Formula; Space group; System; Theory; Result
β-Ga2O3; -; Mg–S complex (MgGa–SO), q = +1, sites: Ga (6 O at 1.94–2.07 Å) and O (3 Ga at 1.84–1.94 Å); DFT (r2SCAN); "Bader charge of one O atom 2.9 Å from the defect center -1.17 e; mean Bader charge on 2 O atoms at 3.1 Å from the defect centre -1.29 e; Bader charge of one O atom 3.3 Å from the defect center -1.35 e; Bader charge of one Ga atom 3.6 Å from the defect center 1.90 e; Bader charge of one Ga atom 3.8 Å from the defect center 2.00 e; Bader charge of one O atom 3.9 Å from the defect center -1.30 e"
m-HfO2; -; Zr–N complex (Zr_Hf–N_i), defect charge -1, O site with CN = 3, host d(O–Hf) = 2.04–2.14 Å; DFT (r2SCAN); "Bader charge of one O atom 1.5 Å from the defect center -0.91 e; Bader charge on a single O atom at 2.1 Å from the defect centre, the lower of 2 distinct values there -1.35 e; Bader charge of one O atom 2.1 Å from the defect center (higher value of the 2 types at that distance) -1.29 e; Bader charge of one O atom 2.2 Å from the defect center -1.34 e; Bader charge of one Hf atom 2.5 Å from the defect center 2.60 e; Bader charge of one Hf atom 2.6 Å from the defect center 2.61 e"
pristine Ru(0001); -; O atom (bonded to C and Hf) of intact adsorbed Hf(OEt)4, coverage = 0.63/nm2; r²SCAN on r²SCAN+rVV10 geometries; "ground-state Bader charge of O -1.23 e; Q_Bader of O (final state, incl. core-hole charge) -0.71 e; gain in QTAIM electron population of the adsorbate due to the core hole (exaggerates the charge transfer) 0.60"
wurtzite BeO; P63mc; B on Be's site next to interstitial H, charge 0; DFT (r2SCAN); "Bader charge of one O atom 1.6 Å from the defect center -1.68 e; mean Bader charge on 2 O atoms at 1.7 Å from the defect centre -1.68 e; mean Bader charge on 2 Be atoms at 1.8 Å from the defect centre 1.73 e; mean Bader charge on 3 O atoms at 2.3 Å from the defect centre -1.71 e; mean Bader charge on 2 Be atoms at 2.3 Å from the defect centre 1.72 e; Bader charge of one Be atom 2.7 Å from the defect center 1.72 e"